H-covered Ge(110) surface, apart from the reacting sites, reaction Ge2H6(g) → GeH3* + GeH3* (dissociative adsorption) at two bonded surface atoms (bare Ge and bare Ge), 1.36 nm² slab cell
functional: r²SCAN+rVV10
remark: not checked against measurements; other bonds change too; the product isn't quite the equation's
reaction energy (from the separated reactants to the product): -0.49 eV

Ru (101̄0) surface, no adsorbates, etch step ClF3(g) → Cl (on 2 Ru) + F (on 1 Ru) + 2 F (each on 2 Ru) (ClF3 breaking its Cl-F bond), lateral cell area of 0.92 nm²
functional: rev-vdW-DF2//r²SCAN+rVV10
remark: not checked against measurements; its electronic state is in doubt; r2SCAN+rVV10's magnetism here may be an artefact
reaction energy (from the separated reactants to the product): -9.68 eV

c-[CH(O)CHCHCHCHCH]* + O* → c-[CCH(O)CHCHCHCH]* + OH* on Mo(111)
functional: r²SCAN+rVV10//rev-vdW-DF2
remark: not checked against measurements
reaction energy (each species adsorbed separately): 0.34 eV

bare Cu(111) slab, reaction AlMe2(OiPr) → AlMe(OiPr)* + Me* (AlMe2(OiPr) = isopropoxodimethylaluminium) at a full inhibitor layer of acetic acid (bound by AcOH → C2H3O2* + ½ H2; 6.7 per nm²), less one molecule per cell,, lateral cell area: 1.48 nm²
functional: optB88-vdW//r²SCAN+rVV10
remark: not checked against measurements; the inhibitors move aside, over an unknown barrier
reaction energy (from the separated reactants to the adsorbed products): -2.01 eV

surface reaction H₂O_ads → OH_ads + H_ads on single-crystal Rh(111)
functional: optB88-vdW//rev-vdW-DF2
remark: not checked against measurements
reaction energy (each species adsorbed separately): 0.01 eV

bare W(110) slab, reaction Hf(NO3)4 → HfN4O12* (with its ring open) at a full inhibitor layer of acetylacetone (enol) (bound by Hacac → C5H7O2* + ½ H2; 2.7 per nm²), lateral cell area: 1.48 nm²
functional: optB88-vdW//r²SCAN+rVV10
remark: not checked against measurements; other bonds change too
reaction energy (from the separated reactants to the adsorbed products): -6.50 eV

bare anatase TiO₂ (001) slab, etch step HF(g) → F (on 1 Ti) + H (on 1 O) (HF splitting its H-F bond, starting over Ti and O), lateral cell area of 1.28 nm²
functional: HSE06-D3(BJ)//r²SCAN+rVV10
remark: not checked against measurements
reaction energy (from the separated reactants to the product): -2.69 eV

α-cristobalite SiO2(101) with 4.9 single silanols per nm², reaction O-SiH(NMe2)2* + O → O-SiH(NMe2)(NMeCH2)* + OH (hydrogen abstraction by a radical; following O-H* + SiH(NMe2)3 → O-SiH(NMe2)2* + HNMe2; the grafted Si is bonded to one O of the surface), 1.63 nm² cell
functional: ωB97M-V//r²SCAN+rVV10
remark: not checked against measurements
reaction energy (from the separated reactants to the separated products): -0.43 eV
reaction energy (from the separated reactants to the separated products, at the best site found): -0.46 eV